First-principles data

compound & space group & case & method & remark & CBM depth below vacuum [eV] \\
\hline
ordered In₀.₅Ga₁.₅NAs(11-20) & P3m1, #156 & 3.6 Å film & DFT-r2SCAN & - & 3.41 \\
Pb₄SnSTe₄(010) & Cm, #8 & 9.1 Å film & DFT-HSE06 & - & 3.63 \\
lithium sulfide(010) & Pnma, #62 & 5.6 Å film & DFT-r2SCAN & - & 1.79 \\
YIrO4 & P21/c & (001) surface, 7.2 Å film & SCAN+rVV10 & - & 4.93 \\
MoSSe & - & P substituting for Se in a sheet, 1 in 12 & r2SCAN+D3(BJ)-ATM & - & 5.43 \\
ordered GaP₀.₂As₀.₆Sb₀.₂(010) & Imm2, #44 & 8.1 Å film & HSE03 & - & 3.81 \\
AlSiO₃(10-10) & P-31m, #162 & 4.1 Å film & DFT-HSE06 & - & 2.06 \\
Ge2AlTaO6 & - & sheet & DFT-PBEsol & - & 3.09 \\
copper indium sulfide & - & (010)-oriented film, about 8 Å thick (on the ordered crystal's own axes) & MGGAC & - & 4.18 \\
HMnCl₃ & P-1, #2 & two-dimensional structure, 1 layer & rVV10 & not the ground state & 4.44 \\
alpha-lead dioxide(010) & - & 11.9 Å film & GAM & - & 6.89 \\
RbPS3 & Immm & (110) surface, 10.7 Å film & DFT-r2SCAN & - & 3.14 \\